Computed values

| Formula | Space group | Case | Functional | Remark | Result |
|---|---|---|---|---|---|
| sapphire (Al₂O₃) | - | substitutional Re impurity at the Al site (Re_{Al}), charge -2, atom: Al with 6 O at 1.90 to 1.97 Å, 2.5 Å from the defect | r2SCAN ΔSCF | such values missed their lab check, which had only other elements | Al 2p core-level shift relative to the perfect crystal -1.24 eV; Al 2p initial-state CLS vs. defect-free bulk -0.98 eV; final-state term of the Al 2p CLS (referenced to the defect-free bulk) -0.26 eV |
| wurtzite AlN | - | substitutional Ga impurity at the Al site adjacent to a vacant N site (Ga_{Al}–Va_{N}), charge +3, atom: Al with 4 N at 1.83 to 2.20 Å and 3 Al at 2.64 Å, 2.6 Å from the defect | HSE06 ΔSCF on r2SCAN geometries | such values missed their lab check, which had only other elements | Al 2p core-level shift relative to the perfect crystal 1.76 eV |
| rhombohedral LaAlO3 | R-3c | Hf on Al's site, charge +1, atom: Al with 6 O at 1.90 to 1.91 Å, 5.4 Å from the defect | PBEsol ΔSCF on r2SCAN geometries | such values missed their lab check, which had only other elements | Al 2p core-level shift relative to the perfect crystal 0.09 eV |
| coherently strained Al₀.₂₅Ga₀.₇₅N on GaN(0001) | - | Al atom (bonded to 3 N at 1.86 Å; 2.1 Å from the defect's centre; 0.9 Å into the Al0.25Ga0.75N from the interface at the N face (000-1) of GaN) at an N vacancy (charge +1; 1.6 Å into the Al0.25Ga0.75N from the interface at the N face (000-1) of GaN) in a stack | r2SCAN ΔSCF on HSE06 geometries | atoms' shifts narrowly missed their lab check; one small model of the interface; the alloy is an ordered stand-in; the frozen core made Al's shifts 12% off in test molecules | change in the same atom's Al 2p binding energy on introducing the defect 0.74 eV |
| SiO₂ on polar Al₀.₂₅Ga₀.₇₅N surfaces | - | Al atom (bonded to 1 O at 1.81 Å and 3 N at 1.90 to 1.93 Å; bonded to the added O; 1.3 Å into the Al0.25Ga0.75N from the interface at the N face (000-1) of Al0.25Ga0.75N) at an N dangling bond (backed by two Al and one Ga) with O in place of the N (charge 0; 1.0 Å into the Al0.25Ga0.75N from the interface at the N face (000-1) of Al0.25Ga0.75N) in a stack | HSE06 ΔSCF | atoms' shifts narrowly missed their lab check; one small model of the interface; the frozen core made Al's shifts 12% off in test molecules | Al 2p core-level shift (CLS) from the mean binding energy inside the Al₀.₂₅Ga₀.₇₅N in the absence of the defect 0.78 eV |
| Al₂O₃ layer on the (0001) surface of Al₀.₂₅Ga₀.₇₅N | - | Al atom (bonded to 5 O at 1.81 to 1.98 Å and 1 F at 2.10 Å; bonded to the added F; 1.8 Å into the amorphous Al2O3 from the interface at the Ga face (0001) of Al0.25Ga0.75N) at an O vacancy with added F (charge +1; 0.8 Å into the amorphous Al2O3 from the interface at the Ga face (0001) of Al0.25Ga0.75N) in a stack | PBEsol ΔSCF on HSE06 geometries | atoms' shifts narrowly missed their lab check; one small model of the interface; the glass has partly ordered; the frozen core made Al's shifts 12% off in test molecules; includes this model's interface dipole | Al 2p core-level shift (CLS) from the mean binding energy inside the Al₀.₂₅Ga₀.₇₅N in the absence of the defect 1.53 eV; initial-state Al 2p CLS vs. the mean line of the defect-free Al₀.₂₅Ga₀.₇₅N interior 0.93 eV; Al 2p core-level shift due to final-state screening, measured from the interior average of the Al₀.₂₅Ga₀.₇₅N with the defect absent 0.60 eV |
| wurtzite GaN | P6₃mc | substitutional Al impurity at the Ga site adjacent to a substitutional In impurity at the Ga site (Al_{Ga}–In_{Ga}), charge 0, atom: Al with 4 N at 1.87 to 1.90 Å, part of the defect | r2SCAN ΔSCF | such values missed their lab check, which had only other elements | Al 2p core-level binding energy shift relative to substitutional Al on the Ga site in charge state 0 -0.07 eV; initial-state term of ΔE_B(Al 2p) (reference: Al on the Ga site, defect charge 0) -0.06 eV; final-state screening term in ΔE_B(Al 2p) relative to Al_Ga(q = 0) -0.01 eV |
| zinc-blende ZnS | F-43m | Al on Zn's site next to Na on Zn's site, charge 0, atom: Al with 4 S at 2.22 to 2.29 Å, part of the defect | r2SCAN ΔSCF | such values missed their lab check, which had only other elements | Al 2p core-level binding energy shift relative to substitutional Al on the Zn site in charge state +1 -0.46 eV; initial-state term of ΔE_B(Al 2p) (reference: Al on the Zn site, defect charge +1) -0.48 eV; final-state screening term in ΔE_B(Al 2p) relative to Al_Zn(q = +1) 0.02 eV |
| amorphous Al₂O₃/amorphous InGa₃Zn₂O₈ heterostructure | - | Al atom (bonded to 4 O at 1.79 to 2.11 Å and 1 N at 1.84 Å; bonded to the added N; 3.6 Å into the amorphous Al2O3 from the interface) at an O vacancy with added N (charge -1; 5.4 Å into the amorphous Al2O3 from the interface) in a stack | PBEsol ΔSCF on HSE06 geometries | atoms' shifts narrowly missed their lab check; one small model of the interface; includes a wider rearrangement of the stack; the frozen core made Al's shifts 12% off in test molecules | change in the same atom's Al 2p binding energy on introducing the defect -0.46 eV; Al 2p chemical shift due to initial-state effects, relative to the same atom in the defect-free system -0.33 eV; core-hole screening contribution to the Al 2p shift with respect to the same atom in the absence of the defect -0.13 eV |
| Si₃N₄ on polar Al₀.₂₅Ga₀.₇₅N surfaces | - | Al atom (bonded to 4 N at 1.80 to 2.00 Å; 1.8 Å from the defect's centre; 1.3 Å into the Al0.25Ga0.75N from the interface at the N face (000-1) of Al0.25Ga0.75N) at an N dangling bond (backed by two Al and one Ga) (charge -1; 0.9 Å into the Al0.25Ga0.75N from the interface at the N face (000-1) of Al0.25Ga0.75N) in a stack | HSE06 ΔSCF | atoms' shifts narrowly missed their lab check; one small model of the interface; the frozen core made Al's shifts 12% off in test molecules | change in the same atom's Al 2p binding energy on introducing the defect -1.07 eV |
| TiN(001)/a-Al₂O₃/TiN(001) stack with 5.2 extra O atoms per nm² | - | added Al atom (bonded to 6 O at 1.89 to 2.11 Å; 2.1 Å into the amorphous Al2O3 from the electrode's outer plane) at Al on N's site (2.1 Å into the amorphous Al2O3 from the electrode's outer plane) in a stack | r2SCAN ΔSCF | atoms' shifts narrowly missed their lab check; one small model of the interface; the stack has a lower, rebuilt form; includes a wider rearrangement of the stack; atoms move off their sites; the shift's zero is unsure by a few tenths of an eV; the frozen core made Al's shifts 12% off in test molecules | Al 2p BE shift (reference: mean peak position in defect-free amorphous Al₂O₃, 3–5.5 Å from the metal) 1.14 eV |
| SnO(001) with an amorphous Al₂O₃ overlayer | - | Al atom (bonded to 4 O at 1.87 to 1.94 Å and 1 Sn at 2.66 Å; 1.3 Å from the defect's centre; 0.6 Å into the amorphous Al2O3 from the interface) at a regular Sn-Al bond with added H (charge +1; 0.3 Å into the SnO from the interface) in a stack | HSE06 ΔSCF on HSE06+D3(BJ) geometries | atoms' shifts narrowly missed their lab check; one small model of the interface; the passivant doesn't stay bonded at the defect; the named bond stays whole, and another breaks; the frozen core made Al's shifts 12% off in test molecules | change in the same atom's Al 2p binding energy on introducing the defect 0.55 eV |
| amorphous ZrO₂/amorphous Al₂O₃ heterostructure | - | Al atom (bonded to 3 O at 1.79 to 1.94 Å; 1.6 Å from the defect's centre; 4.1 Å into the amorphous Al2O3 from the interface) at an O vacancy (charge 0; 3.0 Å into the amorphous Al2O3 from the interface) in a stack | HSE06 ΔSCF | atoms' shifts narrowly missed their lab check; one small model of the interface; the frozen core made Al's shifts 12% off in test molecules | Al 2p core-level shift with respect to the mean binding energy in the interior of a-Al₂O₃ without the defect -1.42 eV |
| β-phase Ga₂O₃(-201) with an amorphous Al₂O₃ overlayer | - | Al atom (bonded to 4 O at 1.73 to 1.78 Å; 2.2 Å from the defect's centre; 2.9 Å into the amorphous Al2O3 from the interface) at an O vacancy (charge +2; 1.0 Å into the amorphous Al2O3 from the interface) in a stack | PBEsol ΔSCF on HSE06 geometries | atoms' shifts narrowly missed their lab check; one small model of the interface; the glass has partly ordered; the frozen core made Al's shifts 12% off in test molecules | change in the same atom's Al 2p binding energy on introducing the defect 1.04 eV; Al 2p chemical shift due to initial-state effects, relative to the same atom in the defect-free system 0.94 eV; core-hole screening contribution to the Al 2p shift with respect to the same atom in the absence of the defect 0.10 eV |
| o-Hf₀.₅Zr₀.₅O₂(100) on a-Al₂O₃ | - | Al atom (bonded to 5 O at 1.82 to 2.02 Å; 2.9 Å from the defect's centre; 2.3 Å into the amorphous Al2O3 from the interface) at interstitial O (charge 0; 4.1 Å into the amorphous Al2O3 from the interface) in a stack | PBEsol ΔSCF on HSE06 geometries | atoms' shifts narrowly missed their lab check; one small model of the interface; the alloy is an ordered stand-in; a lower structure may be missing; the frozen core made Al's shifts 12% off in test molecules | change in the same atom's Al 2p binding energy on introducing the defect -0.05 eV; Al 2p chemical shift due to initial-state effects, relative to the same atom in the defect-free system -0.04 eV; core-hole screening contribution to the Al 2p shift with respect to the same atom in the absence of the defect -0.01 eV |
| h-BN | P6₃/mmc | substitutional Al impurity at the B site adjacent to a substitutional C impurity at the B site (Al_{B}–C_{B}), at the measured lattice, charge +1, atom: Al with 4 N at 1.74 to 2.04 Å, part of the defect | HSE06 ΔSCF on r2SCAN geometries | such values missed their lab check, which had only other elements | Al 2p core-level binding energy shift relative to substitutional Al on the B site in charge state 0 1.31 eV |
| Ti₃AlC(001)/m-HfO₂(001)/Ti₃AlC(001) MIM structure | - | Al atom (bonded to 1 O at 1.87 Å and 7 Ti at 2.74 to 3.10 Å; 3.2 Å from the defect's centre; in the electrode's outer plane) at La on Ti's site (0.5 Å outside the electrode's outer plane) in a stack | PBEsol ΔSCF on r2SCAN geometries | atoms' shifts narrowly missed their lab check; one small model of the interface; atoms move off their sites; the stack's own moments are left out; the frozen core made Al's shifts 12% off in test molecules | E_B(Al 2p) − mean E_B(Al 2p, defect-free electrode interior) 0.34 eV; initial-state term of the Al 2p XPS chemical shift, measured from the mean peak position within the electrode of the model without the defect 0.33 eV; ΔE_B(Al 2p), final-state component, with zero at the mean line inside the electrode of the defect-free stack 0.01 eV |
| cubic Y₂O₃ | - | substitutional Al impurity at the Y site adjacent to a H interstitial (Al_{Y}–Hᵢ), charge +1, on the Y site with 6 O at 2.25 to 2.33 Å, atom: Al with 4 O at 1.82 to 1.84 Å, part of the defect | PBEsol ΔSCF on r2SCAN geometries | such values missed their lab check, which had only other elements | Al 2p core-level binding energy shift relative to substitutional Al on the Y site in charge state 0 0.29 eV |
| Al₂O₃ (amorphous) between the (110) faces of two molybdenum electrodes | - | Al atom (bonded to 6 O at 1.85 to 2.09 Å; 3.0 Å into the amorphous Al2O3 from the electrode's outer plane) in a stack | PBEsol ΔSCF on r2SCAN geometries | atoms' shifts narrowly missed their lab check; one small model of the interface; the stack has a lower, rebuilt form; the shift's zero is unsure by a few tenths of an eV; the frozen core made Al's shifts 12% off in test molecules | E_B − ⟨E_B⟩ for Al 2p (average taken in amorphous Al₂O₃, 3–5.5 Å from the metal) -0.25 eV; initial-state contribution to the Al 2p core-level shift relative to the mean line in the amorphous Al₂O₃ at 3 to 5.5 Å from the metal -0.05 eV; core-hole screening contribution to the Al 2p shift with respect to the average line in the amorphous Al₂O₃ between 3 and 5.5 Å from the metal -0.20 eV |
| amorphous Al₂O₃/amorphous SiO₂ heterostructure | - | Al atom (bonded to 1 H at 1.61 Å and 3 O at 1.72 to 1.83 Å; bonded to the added H; 2.4 Å into the amorphous Al2O3 from the interface) at an O vacancy with added 2 H (charge 0; 0.8 Å into the amorphous Al2O3 from the interface) in a stack | r2SCAN ΔSCF on HSE06 geometries | atoms' shifts narrowly missed their lab check; one small model of the interface; the frozen core made Al's shifts 12% off in test molecules | change in the same atom's Al 2p binding energy on introducing the defect 0.51 eV |
| β-Ga₂O₃ | C2/m | substitutional Al impurity at the Ga site adjacent to a Li interstitial (Al_{Ga}–Liᵢ), charge +1, on the Ga site with 6 O at 1.94 to 2.07 Å, atom: Al with 6 O at 1.87 to 1.99 Å, part of the defect | HSE06 ΔSCF on r2SCAN geometries | such values missed their lab check, which had only other elements | Al 2p core-level binding energy shift relative to substitutional Al on the Ga site in charge state 0 0.41 eV |
| amorphous Al₂O₃/amorphous InGaZn₄O₇ heterostructure | - | Al atom (bonded to 3 O at 1.77 to 1.79 Å and 1 N at 1.78 Å; bonded to the added N; 5.1 Å into the amorphous Al2O3 from the interface) at an O vacancy with added N (charge -1; 5.3 Å into the amorphous Al2O3 from the interface) in a stack | HSE06 ΔSCF | atoms' shifts narrowly missed their lab check; one small model of the interface; the frozen core made Al's shifts 12% off in test molecules | change in the same atom's Al 2p binding energy on introducing the defect -1.32 eV |
| Al2O3 on Si(001) | - | Al atom (bonded to 4 O at 1.71 to 1.86 Å; 4.5 Å from the defect's centre; 3.2 Å into the amorphous Al2O3 from the interface) at a Si dangling bond (backed by two Si and one O) (charge 0; spin moment 1 μB; 0.6 Å into the Si from the interface) in a stack | PBEsol ΔSCF on HSE06 geometries | atoms' shifts narrowly missed their lab check; one small model of the interface; the mean of any spin-split line; the frozen core made Al's shifts 12% off in test molecules | change in the same atom's Al 2p binding energy on introducing the defect -0.05 eV |